At the DFT (r2SCAN) level, O at a vacancy of Cu near Cu on Al's site in Cu2Al3 (No. 164) (replacing one 1a Al atom) shows an O offset from the closest perfect-lattice Cu site of 1.30 Å.